Computed values

AgPd2(PO4)2 (space group Fddd) / r2SCAN / number of electrons in occupied 4d states per Ag atom 9.6 / EF-referenced center of mass of the occupied Ag 4d partial DOS -2.20 eV / number of electrons in occupied 4d states per Pd atom 8.4 / EF-referenced center of mass of the occupied Pd 4d partial DOS -2.15 eV / number of electrons in occupied 3p states per P atom 1.1 / EF-referenced center of mass of the occupied P 3p partial DOS -6.41 eV
BiNbSe₂ (space group R3̄m) / r2SCAN / number of electrons in occupied 4p states per Se atom 4.4 / EF-referenced center of mass of the occupied Se 4p partial DOS -4.09 eV
Cs₃NaMnCl₆ (space group R3̄c) / r2SCAN+U+rVV10 / number of electrons in occupied 5p states per Cs atom 6.0 / occupied Cs 5p band center relative to the valence band maximum -6.72 eV / number of electrons in occupied 3d states per Mn atom 5.2 / occupied Mn 3d band center relative to the valence band maximum -2.56 eV / number of electrons in occupied 3p states per Cl atom 5.7 / occupied Cl 3p band center relative to the valence band maximum -1.72 eV
Y₂NiIrAl (space group Imm2) / r2SCAN / number of electrons in occupied 3p states per Al atom 2.4 / EF-referenced center of mass of the occupied Al 3p partial DOS -2.88 eV
Ca₂Cd₂Sb₃ (space group C2/m) / r2SCAN+rVV10 / number of electrons in occupied 4d states per Cd atom 10 / occupied Cd 4d band center relative to the valence band maximum -9.33 eV / number of electrons in occupied 5s states per Sb atom 1.8 / occupied Sb 5s band center relative to the valence band maximum -9.45 eV / number of electrons in occupied 5p states per Sb atom 4.6 / occupied Sb 5p band center relative to the valence band maximum -2.48 eV
Ba2La2MgTi3O12 (space group P-3) / r2SCAN / number of electrons in occupied 5p states per Ba atom 5.9 / occupied Ba 5p band center relative to the valence band maximum -10.01 eV / number of electrons in occupied 5d states per La atom 1.1 / occupied La 5d band center relative to the valence band maximum -2.47 eV / number of electrons in occupied 4f states per La atom 0.2 / occupied La 4f band center relative to the valence band maximum -1.56 eV
ZnBeSe2 (space group I-42d) / r2SCAN / number of electrons in occupied 3d states per Zn atom 10 / occupied Zn 3d band center relative to the valence band maximum -6.36 eV / number of electrons in occupied 4p states per Se atom 4.8 / occupied Se 4p band center relative to the valence band maximum -2.59 eV
LaFeC2 (space group P41) / r2SCAN / number of electrons in occupied 2p states per C atom 3.2 / EF-referenced center of mass of the occupied C 2p partial DOS -4.75 eV
Ba(AsF6)F (space group P-1) / r2SCAN / number of electrons in occupied 5p states per Ba atom 5.9 / occupied Ba 5p band center relative to the valence band maximum -9.00 eV / number of electrons in occupied 4s states per As atom 0.6 / occupied As 4s band center relative to the valence band maximum -10.10 eV / number of electrons in occupied 4p states per As atom 0.9 / occupied As 4p band center relative to the valence band maximum -6.21 eV
Yb₂Ru₃Ga₁₀ (space group P4/mbm) / r2SCAN / number of electrons in occupied 4s states per Ga atom 0.9 / EF-referenced center of mass of the occupied Ga 4s partial DOS -6.75 eV / number of electrons in occupied 4p states per Ga atom 2.0 / EF-referenced center of mass of the occupied Ga 4p partial DOS -3.49 eV
ordered Ba₀.₈Sr₀.₂H₂ (space group R3̄m) / r2SCAN / number of electrons in occupied 5p states per Ba atom 6.0 / occupied Ba 5p band center relative to the valence band maximum -12.34 eV / number of electrons in occupied 1s states per H atom 1.6 / occupied H 1s band center relative to the valence band maximum -1.65 eV
La₄IrGa₁₂ (space group Im3̄m) / r2SCAN / number of electrons in occupied 5d states per La atom 2.5 / EF-referenced center of mass of the occupied La 5d partial DOS -2.48 eV / number of electrons in occupied 4f states per La atom 0.2 / EF-referenced center of mass of the occupied La 4f partial DOS -1.44 eV / number of electrons in occupied 5d states per Ir atom 8.0 / EF-referenced center of mass of the occupied Ir 5d partial DOS -2.59 eV
Ru2TaIn (space group P4/mmm) / r2SCAN / number of electrons in occupied 4d states per Ru atom 7.4 / EF-referenced center of mass of the occupied Ru 4d partial DOS -3.14 eV / number of electrons in occupied 5d states per Ta atom 3.6 / EF-referenced center of mass of the occupied Ta 5d partial DOS -3.93 eV / number of electrons in occupied 5s states per In atom 1.0 / EF-referenced center of mass of the occupied In 5s partial DOS -7.38 eV
Zr4PdSn (space group P4/mcc) / r2SCAN / number of electrons in occupied 4d states per Zr atom 3.0 / EF-referenced center of mass of the occupied Zr 4d partial DOS -1.37 eV / number of electrons in occupied 4d states per Pd atom 9.1 / EF-referenced center of mass of the occupied Pd 4d partial DOS -3.98 eV / number of electrons in occupied 5s states per Sn atom 1.3 / EF-referenced center of mass of the occupied Sn 5s partial DOS -8.03 eV
La₄Ag₂Au₃ (space group C2/m) / r2SCAN / number of electrons in occupied 5d states per Au atom 9.5 / EF-referenced center of mass of the occupied Au 5d partial DOS -4.94 eV
Ca₃WO₆ (space group R3̄) / r2SCAN / number of electrons in occupied 5d states per W atom 3.0 / occupied W 5d band center relative to the valence band maximum -3.78 eV / number of electrons in occupied 2p states per O atom 5.1 / occupied O 2p band center relative to the valence band maximum -1.69 eV
La₃AgO₆ (space group P2/m) / r2SCAN / number of electrons in occupied 2p states per O atom 4.8 / occupied O 2p band center relative to the valence band maximum -1.48 eV
Zn₃GaB₆PO₁₂ (space group R3m) / r2SCAN / number of electrons in occupied 2p states per B atom 1.1 / occupied B 2p band center relative to the valence band maximum -6.77 eV / number of electrons in occupied 3p states per P atom 4.5 / occupied P 3p band center relative to the valence band maximum -1.15 eV / number of electrons in occupied 2p states per O atom 5.0 / occupied O 2p band center relative to the valence band maximum -4.33 eV
KCdCrF₆ (space group P3̄1c) / r2SCAN+U / number of electrons in occupied 3p states per K atom 6.0 / occupied K 3p band center relative to the valence band maximum -10.90 eV / number of electrons in occupied 4d states per Cd atom 10 / occupied Cd 4d band center relative to the valence band maximum -6.40 eV / number of electrons in occupied 3d states per Cr atom 3.8 / occupied Cr 3d band center relative to the valence band maximum -1.89 eV
Y₆CN₂S₃ (space group C2/m) / r2SCAN / number of electrons in occupied 3p states per S atom 4.7 / EF-referenced center of mass of the occupied S 3p partial DOS -4.93 eV
C13H12ClN3O3S (space group P-1) / r2SCAN+rVV10 / number of electrons in occupied 2p states per N atom 3.7 / occupied N 2p band center relative to the valence band maximum -4.98 eV / number of electrons in occupied 3p states per S atom 1.5 / occupied S 3p band center relative to the valence band maximum -7.58 eV / number of electrons in occupied 3p states per Cl atom 5.1 / occupied Cl 3p band center relative to the valence band maximum -3.28 eV
MnGa (space group R3̄m) / r2SCAN / number of electrons in occupied 3d states per Mn atom 5.7 / EF-referenced center of mass of the occupied Mn 3d partial DOS -2.53 eV / number of electrons in occupied 4s states per Ga atom 1.2 / EF-referenced center of mass of the occupied Ga 4s partial DOS -6.64 eV / number of electrons in occupied 4p states per Ga atom 2.4 / EF-referenced center of mass of the occupied Ga 4p partial DOS -3.80 eV
Mg₂WIr₅B₂ (space group P4/mbm) / r2SCAN / number of electrons in occupied 5d states per W atom 4.9 / EF-referenced center of mass of the occupied W 5d partial DOS -3.74 eV / number of electrons in occupied 5d states per Ir atom 8.0 / EF-referenced center of mass of the occupied Ir 5d partial DOS -3.81 eV / number of electrons in occupied 2p states per B atom 2.7 / EF-referenced center of mass of the occupied B 2p partial DOS -5.68 eV
Ba₂In₂Ge (space group C2/m) / r2SCAN / number of electrons in occupied 5p states per Ba atom 6.0 / EF-referenced center of mass of the occupied Ba 5p partial DOS -14.11 eV / number of electrons in occupied 5s states per In atom 1.4 / EF-referenced center of mass of the occupied In 5s partial DOS -5.37 eV / number of electrons in occupied 5p states per In atom 2.5 / EF-referenced center of mass of the occupied In 5p partial DOS -1.93 eV